DFT results

According to PBE, a sheet of Ti2N2ClBr (remark: doubtful) has an ionization potential (IP) of 6.63 eV.

At the PBEsol level, an isolated sheet of TeMoO6 (remark: doubtful) shows an ionization potential (IP) of 8.01 eV.

According to PBEsol, an isolated sheet of Sb2SeTe2 (remark: doubtful) has an ionization potential (IP) of 5.46 eV.

At the HSE06 level, a sheet of PbSe shows an ionization potential (IP) of 4.67 eV.

At the HSE06@PBE level, an isolated sheet of ReMoS4 (rhenium molybdenum sulfide) shows an ionization potential (IP) of 5.06 eV.

According to PBEsol, a sheet of InSb3Se3Te3 (remark: doubtful) has an ionization potential (IP) of 5.33 eV.

At the BLYP+D3 level, an isolated sheet of antimony trisulfide shows an ionization potential (IP) of 5.85 eV.

According to HSEsol, an isolated sheet of InSbSTe2 (remark: doubtful) has an ionization potential (IP) of 5.78 eV.

At the revPBE level, a sheet of SnGeTe2 (+2% biaxial strain in its plane) (remark: doubtful) shows an ionization potential (IP) of 4.24 eV.

According to PBE, an isolated sheet of BiSbSe3 has an ionization potential (IP) of 5.73 eV.

According to PBEsol, an isolated sheet of WMoS4 (tungsten molybdenum sulfide) has an ionization potential (IP) of 5.85 eV.

At the HSE06 level, an isolated sheet of antimony telluride (-0.5% biaxial strain in its plane) shows an ionization potential (IP) of 5.23 eV.

At the r2SCAN+D3(BJ) level, a sheet of AsSbSTe2 (+3.2% biaxial strain in its plane) (remark: doubtful) shows an ionization potential (IP) of 6.03 eV.

According to PBEsol, an isolated sheet of PtZrSe2Te2 (-1.5% biaxial strain in its plane) (remark: doubtful) has an ionization potential (IP) of 4.61 eV.

At the HSE06 level, an isolated sheet of bismuth telluride shows an ionization potential (IP) of 5.84 eV.

At the PBE+D3(BJ) level, an isolated sheet of Pt4Se3S3Te2 (remark: doubtful) shows an ionization potential (IP) of 4.84 eV.

At the PBEsol level, a sheet of Sn3SSe5 (+2% biaxial strain in its plane) (remark: doubtful) shows an ionization potential (IP) of 6.14 eV.

At the HSE06 level, an isolated sheet of ZnSnSSe (+1% uniaxial strain in its plane, at right angles to a shortest lattice vector) (remark: doubtful) shows an ionization potential (IP) of 5.23 eV.

At the PBE level, an isolated sheet of indium monosulfide (+3% biaxial strain in its plane) shows an ionization potential (IP) of 6.18 eV.

At the LAK level, an isolated sheet of InGaSe2 (indium gallium selenide) (+1.5% biaxial strain in its plane) (remark: doubtful) shows an ionization potential (IP) of 6.16 eV.

At the PW91 level, an isolated sheet of Bi2Br3I3 (+4.8% uniaxial strain in its plane, at right angles to a shortest lattice vector) (remark: doubtful) shows an ionization potential (IP) of 6.82 eV.

According to HSEsol, an isolated sheet of Sn4S5Se3 (+1% uniaxial strain in its plane, at right angles to a shortest lattice vector) (remark: doubtful) has an ionization potential (IP) of 6.68 eV.

At the PBE level, a sheet of Mo3S4Se2 (-1% biaxial strain in its plane) (remark: doubtful) shows an ionization potential (IP) of 5.89 eV.

According to PBE, a sheet of SnBiInTe4 (remark: doubtful) has an ionization potential (IP) of 4.86 eV.